freestanding Hf0.5Zr0.5O2 membrane with (001) faces and 6 cation layers, derived from the monoclinic P21/c polymorph, clean slab, biaxial strain ε = -3%, Hf planes alternating with Zr planes | HSE06 on r²SCAN+rVV10 geometries (remark: not checked against measurements; the k-mesh can miss a band edge) | ionization potential (IP) at the face with the higher vacuum level 8.37 eV | ionization potential (IP) at the face with the lower vacuum level 8.26 eV | depth of the conduction band minimum below the higher of the two surface vacuum levels 3.24 eV | electron affinity Eea of the termination with the lower vacuum energy 3.14 eV | theoretical energy gap (counting any surface states) 5.1 eV
(0001) surface of β-Si3N4 bearing 6.0 NH2 and 6.0 NH per square nanometer, band of the rock of NH2 bonded to Si (5 modes per cell) at the reacting site before the step N-H* + Hf(NEtMe)4 → N-Hf(NEtMe)3* + HNEtMe, slab model with a cell area of 1.5 nm² | r²SCAN+rVV10 (remark: such values missed their lab check in r2SCAN+rVV10) | ω_harm (intensity-weighted mean) 867 cm⁻¹ | harmonic frequency of the deuterated isotopologue (D replacing H) 675 cm⁻¹
CH2C(NH2)NH2(ads) on NiSi(111) with Ni/Si termination | rev-vdW-DF2 | nearest-neighbour C_ads–Si_surf distance 1.93 Å | nearest-neighbour N_ads–Si_surf distance 1.95 Å | C–C bond distance in the adsorbate 1.53 Å | maximum C-N bond length within the adsorbate 1.54 Å
2-cation-layer free-standing (111) slab of cubic P-43m ZrO2, clean surface | r²SCAN+rVV10 (remark: not checked against measurements; the film left that phase as it relaxed, and what it became depends on the search) | cation interlayer distance d_1,2, counted from the surface and averaged over the two sides of the slab 2.852 Å
amorphous InGaZnO4 of low density (4.75 g/cm³), O atom (bonded to 1 In, 1 Ga and 1 Zn; 2.78 Å from the defect) at interstitial H (charge -1; as H on metal; nearest metals In at 1.8 Å, Ga at 2.8 Å, In at 3.1 Å, In at 3.1 Å and Zn at 3.2 Å) | LAK on r²SCAN geometries (remark: such values missed their lab check; a learned potential made the glass; usually not the lowest form at this charge) | ¹⁷O quadrupolar coupling constant C_Q 4.89 MHz
FE Hf0.5Zr0.5O2 (orthorhombic, Pca21, (001) orientation) contacted on both sides by NbN(001) electrodes shorted together, ordered alloy, 8 cation layers thick, NbN (NaCl structure) strained to the film's in-plane lattice, single-domain state, abrupt interfaces, polarization zero at cubic fluorite | r²SCAN+rVV10 (remark: not checked against measurements; the electrode is strained by up to 6.6%; the film became distorted at an interface) | zero-field surface-normal polarization of the local structure at mid-thickness (cubic fluorite taken as P = 0) 43.0 μC cm⁻² | D (mid-film) 40.9 μC cm⁻² | strain normal to the interface at the film's mid-thickness, taking bulk with the same in-plane lattice as zero 0.3 %
a-InGaZnO (In:Ga:Zn = 3:1:1), O atom (bonded to 4 In at 2.15 to 2.23 Å), defect-free quenched configuration #4 | r²SCAN with semicore states (remark: such values missed their lab check; a learned potential made the glass) | ¹⁷O quadrupolar coupling constant C_Q 1.97 MHz
diamond cubic Si, Ir interstitial (Ir_i), charge 0, spin 1/2, about Cs symmetry, nucleus: Si with 4 Si at 2.33 to 2.52 Å and 1 Ir at 2.44 Å, 3.96 Å from the atom with the most spin, mean of 2 alike | r²SCAN on HSE06 geometries (remark: the isotropic part lacks core polarization) | isotropic hyperfine interaction with the ²⁹Si nucleus 3.61 MHz | b(²⁹Si) (A∥ = a + 2b) -2.64 MHz
Ru(OH) adsorbed on the Ru (10-15) facet | optB88-vdW//rev-vdW-DF2 (remark: the same calculation in rev-vdW-DF2 missed its lab check) | formation energy relative to Ru(s), H2O(g) and H2(g) -0.58 eV
unsupported 8-cation-layer HfO2 (100) slab cleaved from the tetragonal P42/nmc phase, reference cell for hkl: 3.6 × 3.6 × 5.2 Å, adsorbate loading per face: 5 H2O per 37 Å² | r²SCAN+rVV10 (remark: this method missed its lab check; it may have no barrier to the lower form; only metastable) | surface energy (mean of both faces, relative to the crystal and free H2O at 0 K) -0.8 J m-2
alpha-quartz SiO2 [P3221], N on O's site next to interstitial Cu, charge +2, spin 1, about C1 symmetry, nucleus: O with 2 Si at 1.66 to 1.67 Å and 1 Cu at 2.21 Å, 3.33 Å from the atom with the most spin | r²SCAN on HSE06 geometries | ¹⁷O nuclear quadrupole coupling e²Qq/h 4.72 MHz | spin density integrated over the atom's Voronoi cell 0.061 electrons
an interstitial O2 molecule in amorphous In-Zn oxide (In:Zn = 1:5), charge 0, as a triplet O2 molecule, with O bonded to Zn at 2.27 Å, and O bonded to Zn at 2.34 Å, Zn at 2.50 Å | r2SCAN (remark: a learned potential made the glass) | d_O–O 1.232 Å | highest local vibrational mode frequency of the defect (harmonic, frozen host) 1370 cm⁻¹ | Bader charge averaged over those O atoms -0.14 e